DFT results

ZrPd<sub>3</sub> [Pm-3m, #221]
functional: optB86b-vdW
minimum optical phonon frequency ω<sub>min</sub> at the Γ point (imaginary modes negative): 138.9 1/cm

SnVAsO6 [P312]
functional: r²SCAN
remark: not the ground state
electronic DOS in a window of about ±0.2 eV centered on the Fermi energy: 0.204 states/eV per atom
spin polarization P close to the Fermi level: 94.77 %
largest local spin magnetic moment μ<sub>spin</sub>: 1.542 μ_B

RuCoAl [Cmcm, #63], (001)-plane biaxial strain: -1.6%
functional: PET-OMat-S (machine-learned potential)
elastic strain energy: 7.938 meV per atom
⟨σ<sub>∥</sub>⟩ (tension positive): -6.292 GPa

Sn<sub>2</sub>PbSiO<sub>8</sub> [Cmmm, #65]
functional: r²SCAN
CBM effective mass: 0.20 m_e

AuSn<sub>2</sub>Sb [R-3m, #166]
functional: HSE
electronic DOS in a window of about ±0.2 eV centered on the Fermi energy: 0.394 states/eV per atom
average electron speed at the Fermi level: 10.98 10⁵ m/s

MgIn<sub>2</sub>Ru<sub>3</sub>Ir<sub>3</sub>Sn<sub>3</sub> [Imm2, #44]
functional: rMS-RPBEl
electronic DOS in a window of about ±0.4 eV centered on the Fermi energy: 0.287 states/eV per atom

RhPt [P4/mmm, #123]
functional: r²SCAN
electronic DOS in a window of about ±0.2 eV centered on the Fermi energy: 1.705 states/eV per atom
average electron speed at the Fermi level: 3.996 10⁵ m/s

VAl<sub>2</sub> [Cmmm, #65]
functional: PET-OMat-S (machine-learned potential)
volume per atom: 14.6 Å³/atom